DFT results

α-cristobalite SiO2(101) with 4.9 single silanols per nm², band of the O-H stretch of hydrogen-bonded OH bonded to Si (2 modes per cell) at the reacting site before the step Hf-O-H* + ZnEt2 → Hf-O-ZnEt* + C2H6 (earlier: HfCl4 binds at O-H and loses Cl as HCl, then H2O replaces the grafted group's Cl with OH, releasing HCl (three times)), 1.6 nm² cell by GGA-PBEsol (remark: not checked against measurements) → infrared intensity I⊥ (per cell, field perpendicular to the surface plane) 530 km/mol
otherwise Cl-covered Si(001)-2×1, band of the antisymmetric Si-Cl stretch of Cl bonded to Si (one mode per cell) at the reacting site after the step SiHCl3(g) → SiHCl2* + Cl* (at the two atoms of one dimer (bare Si and bare Si)), 2.4 nm² cell by rev-vdW-DF2 (remark: not checked against measurements; the product may have lower forms) → infrared intensity I⊥ (per cell, field perpendicular to the surface plane) 0.0 km/mol